Computed values

| Crystal | System | Method | Remark | Result |
|---|---|---|---|---|
| anion dissociation (MoOF$_3$⁻ → MoOF$_2$⁻ + F, gas phase) | - | ωB97M-V//ωB97X-D3(BJ) | not checked against measurements | dissociation energy at 0 K 5.26 eV |
| rutile TiO$_2$ | (101) film strained 25% of the way to the lattice of SnO2, space group P1, the ideal rutile cell's axes, single domain at 0 K and fixed strain | r2SCAN+rVV10 with PBEsol's Born charges and ε∞ | this method missed its lab check; its symmetry isn't settled; undoped rutile TiO2 comes out much too soft | lowest principal static permittivity 217; middle principal static permittivity 249; highest principal static permittivity 560 |